DFT results

When the (O$_{\mathrm{i}}$ + Ti$_{\mathrm{Si}}$) complex in 4H-carborundum (4H polytype, charge +1, spin 1/2, on the quasi-cubic site of Si, about Cs symmetry, nucleus: Ti with 1 O at 1.93 Å and 5 C at 1.97 to 2.83 Å, part of the defect, 2.35 Å from the atom with the most spin) is calculated with HSE06 (remark: not checked against measurements), the ⁴⁷Ti QCC is 64.5 MHz and the asymmetry parameter η is 0.42.
We ran PBEsol on diffusion of the Si vacancy along the coincidence interface of Si-terminated CoSi2(111) with N-terminated wurtzite AlN(000-1) (9:13 surface unit cells, twist angle 13.9°, in-plane strain in AlN of 0.7% and 0.7%) (remark: the same calculation in r2SCAN missed its lab check; an idealized interface) and found that its segregation energy relative to the same defect in bulk CoSi$_{2}$ (negative = favourable) is -1.76 eV.
We ran r²SCAN+rVV10//rev-vdW-DF2 on N(CH$_{3}$)$_{3}$ adsorbed on the η2-phase CuAl (001) surface, Al/Cu-terminated, in the b < c < a cell setting (A = 1.23 nm²) (remark: not checked against measurements) and found that its mean adsorption energy per adsorbate at 0.8 per nm² (negative values mean binding) is -1.38 eV, its mean adsorption energy per adsorbate at 1.6 per nm² (negative values mean binding) is -1.32 eV and its mean adsorption energy per adsorbate at 2.4 per nm² (negative values mean binding) is -1.22 eV.
We ran r²SCAN with a full core hole on an O atom (of a hydroxyl; neighbours Ga at 2.04 Å (which has 5 O), Zn at 2.16 Å (5 O), In at 2.18 Å (6 O); H at 1.001 Å; 1.0 Å from the defect) at interstitial H (charge +1; as a hydroxyl; nearest metals Zn at 2.3 Å, Ga at 2.4 Å, Zn at 2.4 Å, In at 2.6 Å and Zn at 2.7 Å) in amorphous InGaZnO$_{4}$ cooled from the melt at 3 K/ps (broadening = 1 eV, energy calibrated to expt. ZnO peak) (remark: such values missed their lab check; a learned potential made the glass) and found that its onset energy of the oxygen K-edge NEXAFS spectrum at the 0.25 Mb level is 533.86 eV, its O K-edge absorption centroid position in the 528–548 eV window is 539.60 eV and its O K-edge XAS peak position (only peak) is 538.7 eV.